* HfPdNiAl (space group P-3m1): SevenNet-0 (machine-learned potential) lowest ω_opt(Γ) (< 0 if imaginary) 70.00 cm-1
* Co₃Ni₂Ti (space group Amm2): PET-OMat-S (machine-learned potential) lowest ω_opt(Γ) (< 0 if imaginary) 104.9 cm-1
* AlCr₂LuO₆ (space group R3): HSEsol lowest ω_opt(Γ) (< 0 if imaginary) 157.2 cm-1
* VNi2Ge (space group I4/mmm): PET-OMat-S (machine-learned potential) lowest ω_opt(Γ) (< 0 if imaginary) 157.5 cm-1
* ordered Pb₂MgSe₂.₅Te₀.₅ (space group P3̄m1): HSE lowest ω_opt(Γ) (< 0 if imaginary) 29.05 cm-1
* BiCoInNi₃ (space group P6̄m2): HSE lowest ω_opt(Γ) (< 0 if imaginary) 41.04 cm-1
* C₂CsNiRb (space group P6̄m2): GGA-PBEsol lowest ω_opt(Γ) (< 0 if imaginary) 20.90 cm-1
* IrMnP (space group P6̄2m): GGA-PBEsol lowest ω_opt(Γ) (< 0 if imaginary) 82.50 cm-1